Calculated properties

With HSE06-D3(BJ)//r2SCAN+rVV10, we obtain for the etch step Br2(g) → Br (near the surface, with no covalent bond to it) + Br (on its neighbour Si), with none of the surface's bonds parted, where Br isn't free, but shares its unpaired electron with Br, 2.9 Å away (the first reaction of Br2 near the Si-Si back bond of (*Si)2(*SiBr)SiBr) on Si(100)-(2×1), with one Br on each dimer atom (1.18 nm² cell) (remark: not checked against measurements) an adsorption energy before reaction (negative if bound) of -0.28 eV.
Calculations on the etch step (*Ge)(*Si)Si(OH)2 + H2O(g) → (*Ge)Si(OH)3 + *SiH (H2O breaking the Si-Si back bond; once the site has reacted with 1 H2O) on Si0.5Ge0.5(100)(2×1) with two H per dimer (one on each atom) (at the Si that starts bonded to O at 1.64, O at 1.65, Si at 2.36 and Ge at 2.41 Å, whose 2.36 Å bond breaks, 1.22 nm² cell) with HSE06-D3(BJ)//r2SCAN+rVV10 with a CCSD(T) cluster correction (remark: not checked against measurements; one random arrangement of the alloy) yield a reactant adsorption energy (negative if bound) of -0.43 eV and an energy of the product state with respect to the non-interacting reactants of -0.94 eV.
With rev-vdW-DF2//r2SCAN+rVV10, we obtain for the reaction N-H* + SiCl4 → N-SiCl3* + HCl (first ligand exchange) on β-Si3N4(0001) surface with 6.0 NH2/nm² and 6.0 NH/nm² (1.50 nm² surface cell) (remark: not checked against measurements) an adsorption energy before reaction (negative if bound) of -0.36 eV, a reaction energy ΔE, separated reactants → separated products of -0.29 eV, a ΔE_rxn from the separated reactants to the adsorbed products, prior to desorption of -0.15 eV and a desorption energy E_des (gaseous product) of -0.14 eV.
With RPBE//r2SCAN+rVV10, we obtain for the etch step (*O)3SiF + COF2(g) → (*O)2SiF2 + *OCOF (COF2 breaking the Si-O back bond) on α-cristobalite SiO2 cut along the (101) plane and hydroxylated to 4.9 Q³ Si–OH groups per nm² (1.63 nm² surface cell) (remark: not checked against measurements) a reactant adsorption energy (negative if bound) of -0.03 eV, an energy of the product state with respect to the non-interacting reactants of 0.93 eV and a reaction energy E_rxn of product formation at the best site located, referenced to infinitely separated reactants of 0.77 eV.
Calculations on the reaction SiCl2(g) + Cl* → SiCl3* (insertion in a surface bond) at a surface Ge atom on Cl-covered Ge(110) (1.36 nm² cell) with HSE06-D3(BJ)//r2SCAN+rVV10 (remark: not checked against measurements; includes the strain of a crowded layer) yield an adsorption energy before reaction (negative if bound) of -0.43 eV and an overall reaction energy, from the separated reactants to the product of -1.71 eV.
With r2SCAN+rVV10, we obtain for the reaction BH3(g) → BH2* + H* (dissociative adsorption) at the two atoms of one dimer (bare Si and bare Si) on clean Si(001)-(2×1) with a single substitutional P in the top layer, at the nearest equivalent site not directly bonded to the reaction site (2.36 nm² surface cell) (remark: not checked against measurements) an adsorption energy before reaction (negative if bound) of -2.22 eV and an overall reaction energy, from the separated reactants to the product of -2.20 eV.
Calculations on the etch step *HfBr + HBr(g) → *HfBr-Br + H (on 1 O) (HBr splitting its H-Br bond; once the site has reacted with 1 HBr) on uncovered monoclinic HfO2 (-111) (1.31 nm² surface cell) with RPBE//r2SCAN+rVV10 (remark: not checked against measurements) yield an adsorption energy before reaction (negative if bound) of -0.18 eV.
With HSE06-D3(BJ)//r2SCAN+rVV10, we obtain for the etch step *AlF3 + HCl(g) → *AlF3-Cl + H (on 1 O) (HCl splitting its H-Cl bond) on fluorinated α-Al2O3(0001), with 15.3 bridging F per nm² (1.37 nm² surface cell) (remark: not checked against measurements) an adsorption energy before reaction (negative if bound) of -0.18 eV.
With r2SCAN+rVV10, we obtain for the ligand transfer O* + NbF5 → O-NbF4* + F*, which hands F to a top Ga atom (originally bonded to 3 O) on β-Ga2O3 (010), clean surface (1.37 nm² surface cell) (remark: not checked against measurements; a ligand has nearly transferred in the adsorbed state; the surface is metastable, as it has a lower form) an adsorption energy before reaction (negative if bound) of -3.67 eV.
Calculations on the reaction Al(CH3)3(g) → Al(CH3)2* + CH3* (dissociative adsorption; Al(CH3)2 goes to the N atom and CH3 to the Al atom) at two bonded surface atoms (bare Al and bare N) on clean (11-20) face of AlN (1.07 nm² surface cell) with RPBE//r2SCAN+rVV10 (remark: not checked against measurements) yield an adsorption energy before reaction (negative if bound) of -1.46 eV.
With rev-vdW-DF2//r2SCAN+rVV10, we obtain for the reaction SiH4(g) → SiH3* + H* (dissociative adsorption; SiH3 goes to the C atom and H to the Si atom) at two bonded surface atoms (bare Si and bare C) on otherwise H-saturated 4H-SiC(11-20) (1.07 nm² surface cell) (remark: not checked against measurements) an adsorption energy before reaction (negative if bound) of -0.35 eV and an overall reaction energy, from the separated reactants to the product of -2.54 eV.
With rev-vdW-DF2//r2SCAN+rVV10, we obtain for the reaction Hf(NMe2)4 → Hf(NMe2)3* + NMe2* (dissociative adsorption) on bare TiN(100) surface (1.16 nm² surface cell) (remark: not checked against measurements; its electronic state is in doubt) an adsorption energy before reaction (negative if bound) of -2.52 eV, an overall reaction energy, from the separated reactants to the product of -2.03 eV and an E_rxn at the most stable site found (product vs. separated reactants) of -2.09 eV.